Computed values

harmonic transition-state theory on optB88-vdW//rev-vdW-DF2 run on reaction IrCp(CO)2* → IrCp(CO)* + CO* on Ir(211) (remark: the same calculation in rev-vdW-DF2 missed its lab check on barriers; an adsorbate's ring lies on the surface, and has nearly left its metal; it probably has a faster way to split) finished: log10 of the backward rate constant in s⁻¹ (300 °C, per site at unit coverages) = 6.5
harmonic transition-state theory on r²SCAN+rVV10//rev-vdW-DF2 run on HI* → H* + I* on F-precovered Rh(111) (11.9 F/nm²), 1.01 nm² cell (remark: the same calculation in rev-vdW-DF2 missed its lab check on clean surfaces' barriers; no saddle, as the path falls straight to the products; the slab's lower magnetic state isn't used) finished: log10 of the backward rate constant in s⁻¹ (300 °C, per site at unit coverages) = 7.6
harmonic transition-state theory on rev-vdW-DF2 run on the reaction SiH3Cl* → SiH3* + Cl* on Si-terminated Mo3Si(110) precovered with 8.9 Cl per nm², 1.35 nm² cell (remark: this method missed its lab check on clean surfaces' barriers; the layer rearranges into a higher form than its reference, and a lower one may exist; the saddle has no imaginary mode on a rigid slab; DFT didn't follow the whole path) finished: log10 of the backward rate constant in s⁻¹ (300 °C, per site at unit coverages) = 4.0
harmonic transition-state theory on r²SCAN+rVV10//rev-vdW-DF2 run on elementary step SiH3CH3* → CH3* + SiH3* on NiSi(111) (Ni/Si termination) precovered with 1.9 Cp per nm², 1.54 nm² cell (remark: the same calculation in rev-vdW-DF2 missed its lab check on clean surfaces' barriers; only an estimate, as no saddle converged) finished: log10 of the backward rate constant in s⁻¹ (300 °C, per site at unit coverages) = -7.7, log10 of the reaction probability per collision from the gas (300 °C, if the layer doesn't block it) = -8.2